First-principles data

Formula  Space group  Theory  Remark  Energy of mixing from Rb2Li2ZrTe4 and K2Li2ZrTe4 in the C222 structure [meV/atom]
KRbLi2ZrTe4  #3  rSCAN  doubtful: it includes the strain energy of another functional's geometry  0.242